First-principles data

r2SCAN gives neutral V_Pb (site 1 of 4) in monoclinic Pb4 S6 Se1 Sn3 (Cm) (42-atom supercell) a mean outward relaxation of the nearest neighbours around the defect of 0.174 angstrom and a maximum host-atom displacement of 0.451 angstrom.